DFT results

DFT (PBEsol) gives perovskite SrZrO3 with 1 Al for Zr and 1 F for O in 8 formula units (lowest arrangement found, stress-free, space group P1, pseudocubic axes a ≤ b ≤ c) (remark: not checked against measurements; the cell is polar, so this may be a frozen ferroelectric's response; includes local shifts around the defects) an ionic polarization from formal charges of 2.8 μC/cm². rev-vdW-DF2 gives H2O(ad) → OH(ad) + H(ad) on Cp/Ir(211) (Cp precoverage 1.6 × 10¹⁴ cm⁻²) (surface cell area 1.82 nm²) (remark: not checked against measurements) a reaction energy (each species adsorbed separately) of -0.69 eV. HISS predicts that a Rh atom occupying a Ga lattice site (Rh_Ga) in ZB gallium arsenide (spin state with total moment 0 μB for defect charge +2 and 1 μB for defect charge +1) (remark: one charge would lose its carrier to a band; such barriers missed their lab check, and real ones can be far lower) has a classical capture barrier from the configuration-coordinate curves (hole capture at charge +1) of 0.06 eV and a Marcus capture barrier (hole capture at charge +1) of 0.05 eV. HSE06 ΔSCF on r2SCAN+rVV10 geometries gives a surface O atom (bonded to H and Zn, and to Hf of the adsorbate; donating an H bond to O; 0.1 Å below the adsorbate-free surface's top heavy atom) beside the adsorbed product of the step O-H* + Hf(NMe2)4 → O-Hf(NMe2)3* + HNMe2 on hydroxylated wurtzite ZnO(10-10) with 3.0 terminal OH, 3.0 bridging OH and 3.0 H2O per nm² (surface coverage 0.75 nm⁻²) (remark: its lab check passed, but had no case like this; the product may have lower forms) a core-level O 1s binding energy (from the vacuum level of the adsorbate-free surface, calibrated to one measured line) of 535.52 eV and a core-level O 1s binding-energy shift (relative to the substrate's own line) of 0.57 eV. HSE06 hybrid DFT gives As on C's site next to interstitial H in C (Fd-3m) (net spin 1 μB at charge +1 and 0 μB at charge 0, in a metastable form at charge +1) (remark: the pair isn't bound at some charges) a transition level above valence band (+1/0) of 2.03 eV and a transition level below conduction band (+1/0) of 3.27 eV. optB88-vdW//rev-vdW-DF2 gives the reaction ScCp3(g) + 5/4 SiH3Cl(g) → ScSi(s) + 3 CpH(g) + 1/4 SiHCl3(g) + 1/2 HCl(g) (remark: this method missed its lab check, putting depositions too far uphill) an electronic reaction energy of 1.95 eV, a reaction free energy with each gas at 1 bar (200 °C) of 0.90 eV, a reaction free energy with each gas at 1 bar (300 °C) of 0.66 eV and a reaction free energy with each gas at 1 bar (400 °C) of 0.44 eV. r2SCAN+rVV10 gives the band of the bend of GeH bonded to three Si (4 modes per cell) at the reacting site before the step H* + H* → H2(g) (at two neighbouring top atoms (Ge-H and Ge-H)) on H-covered Si(111) (1.2 nm² cell) (remark: not checked against measurements) an infrared intensity (per cell, field normal to the surface) of 0.0 km/mol. r2SCAN meta-GGA gives a Cd atom occupying a Mg lattice site (Cd_Mg) in ordered Mg0.5Zn0.5O (Pmc2_1, orthorhombic) (alloy with an ordered atomic arrangement) a distance from the Cd atom to its nearest neighbour, O (charge +1) of 2.14 Å, a displacement of the Cd atom from the lattice site (charge +1) of 0.09 Å, a distance from the Cd atom to its nearest neighbour, O (charge 0) of 2.17 Å and a displacement of the Cd atom from the lattice site (charge 0) of 0.01 Å. r2SCAN on HSE06 geometries predicts that the Zr-Zr pair (Zr_Hf–Zr_Hf) in monoclinic hafnium oxide (P2_1/c, monoclinic) (charge -1, spin 1/2, about C1 symmetry, nucleus: Hf with 7 O at 2.04 to 2.26 Å, 3.56 Å from the atom with the most spin) has a net spin on the atom (in its Voronoi cell) of 0.012 electrons. HSE06 hybrid DFT gives an Au atom occupying a Ga lattice site (Au_Ga) in ordered Ga0.125Al0.875N (Cm, monoclinic) (ordered alloy, elemental reference states for all atomic chemical potentials) (remark: not checked against measurements) a formation energy with Fermi level in mid gap of 6.38 eV, a most stable charge with Fermi level in mid gap of -1 e, a formation energy with Fermi level at valence band top (charge +1) of 5.83 eV, a formation energy with Fermi level at valence band top (charge 0) of 6.99 eV, a formation energy with Fermi level at valence band top (charge -1) of 8.99 eV and a formation energy with Fermi level at valence band top (charge -2) of 11.61 eV. r2SCAN+rVV10 gives Al-doped tetragonal (P42/nmc) ZrO2 with Al on 12.5% of cation sites and compensating vacancies on 3.12% of O sites (lattice-matched to the polar phase's (111) plane under +2% biaxial strain, own minimum-energy orientation, cation disorder from a single Zr28Al4O62 SQS) (remark: the tetragonal cell is distorted, and is tetragonal only on average) a volume per cation site of 33.87 Å³ and a mean in-plane stress (positive if tensile) of 5.4 GPa. r2SCAN meta-GGA predicts that a Zn atom (bonded to 4 O; 2.59 Å from the defect) at an O vacancy (charge 0; the missing O was bonded to 3 Ga; nearest metals Ga at 1.6 Å, Ga at 2.5 Å, Zn at 2.6 Å, Ga at 2.6 Å and Ga at 3.3 Å) in amorphous indium gallium zinc oxide with an atomic ratio of In:Ga:Zn = 1:3:2 (remark: such values missed their lab check; a learned potential made the glass) has a quadrupole coupling C_Q of ⁶⁷Zn of 22.8 MHz and a field-gradient asymmetry η of 0.89. r2SCAN meta-GGA gives an O atom (bonded to 2 Ga and 2 Zn; 3.18 Å from the defect) at an O vacancy holding two H (charge +2; as one H on metal and a hydroxyl; the missing O was bonded to 2 Ga and 1 Zn; nearest metals Ga at 1.8 Å, Ga at 1.9 Å, Zn at 2.6 Å, Zn at 3.2 Å and Ga at 3.4 Å) in amorphous indium gallium zinc oxide with an atomic ratio of In:Ga:Zn = 1:3:6 (remark: not checked against measurements; a learned potential made the glass; without the cell's charged background, about 0.2 eV higher per unit of positive charge; with the core hole its sign may differ) an initial-state O 1s binding-energy shift (relative to its element's mean in the defect-free film) of 1.48 eV and an initial-state O 1s binding-energy shift (relative to the same atom without the defect) of 0.33 eV. DFT (PBEsol) predicts that the RuAl(110)-supported Pt_3 cluster (bare support) (most stable configuration found, no reaction with the surface) (remark: the same calculation in r2SCAN+rVV10 missed its lab check; the program warned about an electronic state) has a binding energy per atom against free atoms (positive if bound) of 6.32 eV. RPBE//rev-vdW-DF2 predicts that the reaction NO* → N* + O* on Al/Cu-terminated η2-CuAl(001) (axes b < c < a) (remark: not checked against measurements) has a reaction energy (each species adsorbed separately) of -2.47 eV. rev-vdW-DF2 predicts that the Sn_6 cluster on a 1T-PtSe2 monolayer (most stable configuration found, no reaction with the surface) (remark: the same calculation in r2SCAN+rVV10 missed its lab check; the program warned about an electronic state) has a binding energy per atom against free atoms (positive if bound) of 2.81 eV. rev-vdW-DF2 gives the reaction Rh(hfac)(CO)2(g) + 10/3 O3(g) + 5/2 H2(g) → Rh(s) + 7 CO2(g) + 6 HF(g) (hfac: hexafluoroacetylacetonate) (remark: this method missed its lab check, putting depositions too far uphill) an electronic reaction energy of -28.84 eV, a reaction free energy with each gas at 1 bar (200 °C) of -32.74 eV, a reaction free energy with each gas at 1 bar (300 °C) of -33.63 eV and a reaction free energy with each gas at 1 bar (400 °C) of -34.50 eV. HSE06 ΔSCF on r2SCAN+rVV10 geometries predicts that a surface O atom (bonded to H and 3 Y; 0.6 Å below the adsorbate-free surface's top heavy atom) beside reacted hexafluoroacetylacetone (enol) (split into C5HF6O2 (on Y) and H (on O)) on Y2O3(111) (bixbyite, hydroxylated, bridging OH: 3.1 nm⁻²) (surface coverage 0.52 nm⁻²) (remark: its lab check passed, but had no case like this; other products may be lower) has a core-level O 1s binding energy (from the vacuum level of the adsorbate-free surface, calibrated to one measured line) of 535.59 eV and a core-level O 1s binding-energy shift (relative to the substrate's own line) of 2.78 eV. r2SCAN meta-GGA gives an O atom (bonded to 4 In; 2.88 Å from the defect) at an O vacancy holding two H (charge 0; as two H on metals; the missing O was bonded to 2 In and 1 Zn; nearest metals Zn at 1.9 Å, In at 2.2 Å, In at 2.4 Å, Zn at 3.2 Å and In at 3.4 Å) in amorphous In-Zn oxide (In:Zn = 5:1) (remark: such values missed their lab check; a learned potential made the glass; the structure isn't a minimum in HSE06) a quadrupole coupling C_Q of ¹⁷O of -1.86 MHz and a field-gradient asymmetry η of 0.33. HSE06 hybrid DFT predicts that a Cd atom occupying a Sn lattice site (Cd_Sn) in rutile tin dioxide (charge +1, spin 3/2, about C1 symmetry, nucleus: Sn with 6 O at 2.05 to 2.07 Å, 3.77 Å from the atom with the most spin, mean of 2 alike) (remark: the isotropic part lacks core polarization) has an isotropic ¹¹⁹Sn hyperfine coupling a of 48.8 MHz and an axial ¹¹⁹Sn hyperfine coupling b (A∥ = a + 2b) of -1.06 MHz. RPBE on r2SCAN geometries gives Be on Si's site in NiSi (Pnma) (remark: not checked against measurements) a solution energy (against bulk Be and bulk Si) of 0.35 eV. r2SCAN meta-GGA predicts that the C-vacancy pair (C_As–V_As) in zinc blende aluminum arsenide (charge 0, Cs symmetry, local vibrational mode: the 2nd highest of 11 found about its light atoms) (remark: the defect has a further local mode, which wasn't calculated) has an isotope shift of the harmonic wavenumber (¹³C in place of ¹²C at the defect's C) of -19.7 cm-1. r2SCAN+rVV10 gives the reaction GeH4(g) + NH2* → NH(GeH3)* + H2(g) (exchange with a surface group; the two bonds swap partners) at a surface Ga atom on H-passivated GaN(0001), except at the reaction site (H-covered to 0.75 monolayer, next to an H-covered Ga, 1.05 nm² periodic surface cell) (remark: the surface rearranged as it relaxed) a length of the new Ge-N bond in the product of 1.81 Å. harmonic transition-state theory on optB88-vdW//rev-vdW-DF2 predicts that the reaction AlH3(N(CH3)3)* → AlH3* + N(CH3)3* on Al-terminated θ-CuAl2(001) precovered with 0.5 iPr-amd per nm² (1.83 nm² cell, iPr-amd: N,N'-diisopropylacetamidinate) (remark: the same calculation in rev-vdW-DF2 missed its lab check on clean surfaces' barriers; only an estimate, as no saddle converged; may be too fast, as any rise to the separated fragments isn't counted) has a log10 of the forward rate constant in s⁻¹ (200 °C) of 6.7, a log10 of the forward rate constant in s⁻¹ (300 °C) of 7.8, a log10 of the forward rate constant in s⁻¹ (400 °C) of 8.7 and a log10 of the reaction probability per collision from the gas (300 °C, if the layer doesn't block it) of 0.0.